Calculated properties

NbMoB₂ (Amm2, No. 38)
functional: r2SCAN
unit cell dimension a: 3.124 Å
unit-cell parameter b: 3.225 Å
c-axis lattice parameter: 8.604 Å